Ag1 Cr1 O4 Pd1 [No. 74] (temp. 300 K) was studied in r2SCAN+U, where its median mean free path Λ of thermal energy carriers equals 12 nm, its median group velocity of heat-carrying phonons equals 2.3 km/s and its median relaxation time of heat-carrying phonons equals 6.5 ps. Ag6 Ge1 O8 Se1 [No. 141] (temp. 300 K) was studied in r2SCAN, where its median mean free path Λ of thermal energy carriers equals 8.3 nm, its median group velocity of heat-carrying phonons equals 1.6 km/s and its median relaxation time of heat-carrying phonons equals 4.7 ps. Cr2 S4 V1 [No. 12] (temp. 600 K) was studied in r2SCAN, where its median mean free path Λ of thermal energy carriers equals 30 nm, its median group velocity of heat-carrying phonons equals 3.5 km/s and its median relaxation time of heat-carrying phonons equals 7.8 ps. Ga4Cr2O9 [P-3c1] (at 600 K) was studied in r2SCAN+U, where its median mean free path Λ of thermal energy carriers equals 36 nm, its median group velocity of heat-carrying phonons equals 4.1 km/s and its median relaxation time of heat-carrying phonons equals 8.2 ps. Within r2SCAN+rVV10, BaSr3Bi2O [I4mm] (at 600 K) is found to have a median mean free path Λ of thermal energy carriers of 12 nm, a median group velocity of heat-carrying phonons of 1.7 km/s and a median relaxation time of heat-carrying phonons of 6.3 ps. Within r2SCAN, Ca6 S8 Zr1 [No. 225] (temp. 300 K) is found to have a median mean free path Λ of thermal energy carriers of 34 nm, a median group velocity of heat-carrying phonons of 3.0 km/s and a median relaxation time of heat-carrying phonons of 11 ps. Within r2SCAN+rVV10, Cs2 Ni3 S4 [No. 194] (temp. 600 K) is found to have a median mean free path Λ of thermal energy carriers of 12 nm, a median group velocity of heat-carrying phonons of 2.1 km/s and a median relaxation time of heat-carrying phonons of 5.1 ps. Within r2SCAN+rVV10, AgGaGeSe4 [I-4] (at 600 K) is found to have a median mean free path Λ of thermal energy carriers of 29 nm, a median group velocity of heat-carrying phonons of 1.8 km/s and a median relaxation time of heat-carrying phonons of 16 ps. Ho1 Rb1 Se2 [No. 166] (temp. 300 K) was studied in r2SCAN+rVV10, where its median mean free path Λ of thermal energy carriers equals 18 nm, its median group velocity of heat-carrying phonons equals 1.7 km/s and its median relaxation time of heat-carrying phonons equals 11 ps. Within r2SCAN, Ga1 La1 O6 Te1 [No. 163] (temp. 600 K) is found to have a median mean free path Λ of thermal energy carriers of 12 nm, a median group velocity of heat-carrying phonons of 2.9 km/s and a median relaxation time of heat-carrying phonons of 4.0 ps. Within r2SCAN+U, Fe1 O3 Sr2 [No. 71] (temp. 600 K) is found to have a median mean free path Λ of thermal energy carriers of 10 nm, a median group velocity of heat-carrying phonons of 3.2 km/s and a median relaxation time of heat-carrying phonons of 2.8 ps. Within r2SCAN, TiIrZnAl [F-43m] (at 300 K) is found to have a median mean free path Λ of thermal energy carriers of 20 nm, a median group velocity of heat-carrying phonons of 2.5 km/s and a median relaxation time of heat-carrying phonons of 7.6 ps. Rb2Zn3S4 [Ibam] (at 300 K) was studied in r2SCAN, where its median mean free path Λ of thermal energy carriers equals 15 nm, its median group velocity of heat-carrying phonons equals 1.9 km/s and its median relaxation time of heat-carrying phonons equals 7.8 ps. Ba4Hf3TiO12 [Amm2] (at 600 K) was studied in r2SCAN, where its median mean free path Λ of thermal energy carriers equals 5.1 nm, its median group velocity of heat-carrying phonons equals 2.7 km/s and its median relaxation time of heat-carrying phonons equals 2.6 ps. Bi3InSe6 [R3m] (at 300 K) was studied in r2SCAN+rVV10, where its median mean free path Λ of thermal energy carriers equals 15 nm, its median group velocity of heat-carrying phonons equals 1.4 km/s and its median relaxation time of heat-carrying phonons equals 9.4 ps. Within r2SCAN, ZnAlON [Pmc21] (at 600 K) is found to have a median mean free path Λ of thermal energy carriers of 62 nm, a median group velocity of heat-carrying phonons of 3.9 km/s and a median relaxation time of heat-carrying phonons of 17 ps.